First-principles data

DFT (PBE) run on TaP (space group P-6m2), Te replacing P (Te_{P}), 5.56% Te doping, -1.2% biaxial strain in the (0001) plane (remark: doubtful: the k-mesh, or the interpolation on it, may be too coarse) finished: DOS near EF (about ±0.4 eV) = 0.168 states/eV per atom
DFT (PBEsol) run on PdNi2 (space group P-3m1) (remark: doubtful) finished: DOS near EF (about ±0.4 eV) = 1.499 states/eV per atom